Computed values

r2SCAN meta-GGA gives Li<sub>2</sub>Nb<sub>4</sub>O<sub>11</sub> (lithium niobium oxide) (space group C2/c, no. 15) a formation energy of -2.80 eV per atom.

r2SCAN meta-GGA gives WMnP2 (space group P63/mmc) a formation energy of -0.52 eV per atom.

r2SCAN+rVV10 predicts that LaO (space group P63/m) has a formation energy of -3.01 eV per atom.

r2SCAN meta-GGA predicts that the Fe-Ni-Ir compound Fe<sub>2</sub>Ni<sub>6</sub>Ir (space group C2/m, no. 12) has a formation energy of -0.07 eV per atom.

r2SCAN meta-GGA gives La<sub>9</sub>In<sub>3</sub>C<sub>2</sub> (lanthanum indium carbide) (space group P-3m1, no. 164) a formation energy of -0.48 eV per atom.

r2SCAN meta-GGA predicts that the Mg-Cu-Ga compound MgCu<sub>6</sub>Ga<sub>6</sub> (space group Immm, no. 71) has a formation energy of -0.13 eV per atom.

r2SCAN meta-GGA gives La2Pd2SnP (space group P-6m2) a formation energy of -1.15 eV per atom.

r2SCAN+rVV10 gives RbKSn2Br6 (space group R3) a formation energy of -1.28 eV per atom.

r2SCAN+rVV10 gives Ba<sub>6</sub>Bi<sub>2</sub>PSe (space group P2<sub>1</sub>/c, no. 14) a formation energy of -1.36 eV per atom.

r2SCAN meta-GGA predicts that the Mn-Pd-Au compound MnPd<sub>4</sub>Au<sub>4</sub> (space group I4/mmm, no. 139) has a formation energy of -0.24 eV per atom.

r2SCAN meta-GGA gives Li3CeSe3 (space group R-3) a formation energy of -1.71 eV per atom.

r2SCAN meta-GGA gives Ca2Ir3PdSi4 (space group P-4m2) a formation energy of -0.91 eV per atom.

r2SCAN meta-GGA predicts that SrHCl3 (space group P21/c) has a formation energy of -1.92 eV per atom.

r2SCAN meta-GGA predicts that the Ir-Pd-Pt compound IrPd<sub>2</sub>Pt<sub>6</sub> (space group C2/m, no. 12) has a formation energy of 0.03 eV per atom.

r2SCAN meta-GGA gives the Y-Co-Ag compound Y<sub>3</sub>CoAg<sub>2</sub> (space group Cmmm, no. 65) a formation energy of -0.24 eV per atom.

r2SCAN meta-GGA gives the Ta-W-Mo compound Ta<sub>6</sub>WMo<sub>5</sub> (space group Immm, no. 71) a formation energy of -0.18 eV per atom.

r2SCAN meta-GGA gives Cu<sub>2</sub>RuO<sub>5</sub> (copper ruthenium oxide) (space group C2/m, no. 12) a formation energy of -0.75 eV per atom.

r2SCAN meta-GGA gives Mg<sub>16</sub>Al<sub>12</sub>Ge (magnesium aluminum germanide) (space group R3m, no. 160) a formation energy of 0.00 eV per atom.

r2SCAN+rVV10 gives CdZnAsCl (space group R3m) a formation energy of -0.56 eV per atom.

r2SCAN meta-GGA gives the La-Cu-Au compound La<sub>6</sub>CuAu<sub>5</sub> (space group Immm, no. 71) a formation energy of -0.71 eV per atom.

r2SCAN meta-GGA gives the Ir-Cu-In compound IrCuIn<sub>2</sub> (space group Amm2, no. 38) a formation energy of -0.09 eV per atom.

r2SCAN+U predicts that CuZn4(TeO3)4Cl2 (space group P-1) has a formation energy of -1.35 eV per atom.

r2SCAN+rVV10 predicts that K<sub>2</sub>ScNpSe<sub>4</sub> (potassium scandium neptunium selenide) (space group P2/m, no. 10) has a formation energy of -1.83 eV per atom.

r2SCAN+rVV10 gives RbNaZrCl6 (space group P-31c) a formation energy of -2.23 eV per atom.

r2SCAN meta-GGA gives LiCeZrS<sub>4</sub> (lithium cerium zirconium sulfide) (space group Imma, no. 74) a formation energy of -1.95 eV per atom.

r2SCAN+rVV10 gives NbV<sub>2</sub>Te<sub>6</sub> (niobium vanadium telluride) (space group C2/m, no. 12) a formation energy of -0.48 eV per atom.

r2SCAN meta-GGA gives the Ca-Au-Zn compound Ca<sub>4</sub>AuZn<sub>3</sub> (space group Pmm2, no. 25) a formation energy of -0.41 eV per atom.

r2SCAN meta-GGA gives the Fe-Ni-Ir compound Fe<sub>3</sub>NiIr<sub>2</sub> (space group Cmmm, no. 65) a formation energy of -0.13 eV per atom.

r2SCAN meta-GGA predicts that Rh<sub>2</sub>SbTe (space group P-6m2, no. 187) has a formation energy of -0.43 eV per atom.

r2SCAN meta-GGA gives Rb<sub>2</sub>NaZnF<sub>6</sub> (rubidium sodium zinc fluoride) (space group Fm-3m, no. 225) a formation energy of -2.65 eV per atom.

r2SCAN meta-GGA gives Y<sub>2</sub>Fe<sub>12</sub>As<sub>7</sub> (yttrium iron arsenide) (space group P-6, no. 174) a formation energy of -0.30 eV per atom.

r2SCAN meta-GGA predicts that the Nb-Rh-Sn compound Nb<sub>5</sub>Rh<sub>6</sub>Sn (space group Cmmm, no. 65) has a formation energy of -0.45 eV per atom.